Calculated properties

F_i^{×} in HgZnSe2 (Pmn2_1, No. 31) (pure-element reservoirs, 32-atom supercell) was studied in HSE06 (remark: doubtful: it includes the strain energy of another functional's geometry), where its formation energy equals -0.96 eV.

Al_La^{×} in La2CuZn4Al3 (P-4m2, No. 115) (pure-element reservoirs, 30-atom supercell) was studied in BLYP (remark: doubtful: it includes the strain energy of another functional's geometry), where its formation energy equals 2.72 eV.

Within GAM, a neutral Sb-on-Ti antisite (next to 4 Sb and 8 Ti) in Ti5In2Sb (I4/mmm) (32-atom cell, from the pure elements) (remark: doubtful: it includes the strain energy of another functional's geometry) is found to have a formation energy of 0.53 eV.

Within r2SCAN+D3(BJ), V_H^{×} (site 7 of 11) in Sc4H11F (Cm, No. 8) (pure-element reservoirs, 32-atom supercell) (remark: doubtful: a label or description may not fit the structure that was computed) is found to have a formation energy of 0.36 eV.

V_O^{×} (site 2 of 3) in BaGaP2O8 (C2/m, No. 12) (pure-element reservoirs, 36-atom supercell) was studied in vdW-DF2 (remark: doubtful: it includes the strain energy of another functional's geometry), where its formation energy equals 0.43 eV.

Within HSE06, V_In^{×} in Zr7In (Fm-3m, No. 225) (32-atom host supercell, In-rich regime) (remark: doubtful: it includes the strain energy of another functional's geometry) is found to have a formation energy of 3.80 eV.

Within PBEsol, In_Sr^{×} in SrCuInS3 (Cmcm, No. 63) (pure-element reservoirs, 36-atom supercell) is found to have a formation energy of 4.04 eV.

A neutral Hf vacancy in Hf3PdNiAuAl3 (P3) (27-atom cell, from the pure elements) was studied in HSE06 (remark: doubtful: it includes the strain energy of another functional's geometry), where its formation energy equals 3.07 eV.

A neutral O interstitial in Ba3Ru4Ga4 (I-42m) (33-atom cell, from the pure elements) was studied in MACE-MPA-0 (machine-learned potential), where its formation energy equals -2.67 eV.

A neutral Ir vacancy (site 1 of 2) in Hf2FeIr2CuGa2 (P-4m2) (32-atom cell, from the pure elements) was studied in PBEsol, where its formation energy equals 1.52 eV.

Ti_Mg^{×} (site 1 of 2) in Mg4Ta3TiN8 (R-3m, No. 166) (pure-element reservoirs, 32-atom supercell) was studied in r²SCAN, where its formation energy equals -0.99 eV.

Within r2SCAN+SOC, V_Sc^{×} (site 2 of 2) in ScGeSbTe4 (Cm, No. 8) (pure-element reservoirs, 42-atom supercell) (remark: doubtful: it includes the strain energy of another functional's geometry) is found to have a formation energy of 4.49 eV.